First-principles data

amorphous Ta2O5 surface with an OH density of 4.7 nm⁻², HfCl4 adsorbed on a full inhibitor layer of aniline (bound by aniline + OH* → C6H6N* + H2O; 3.9 per nm²), less one molecule per cell,, 1.27 nm² of surface per supercell / optB88-vdW//r2SCAN+rVV10 (remark: not checked against measurements; one patch of a glass that a learned potential made; the slab has a lower form) / molecular adsorption energy (negative if bound) -1.13 eV
process SOCl2(g) + e⁻ → SOCl(g) + Cl⁺(g) + 2e⁻ / PBE0-D3(BJ)//ωB97X-D3(BJ) (remark: not checked against measurements) / thermochemical threshold energy at 0 K 15.16 eV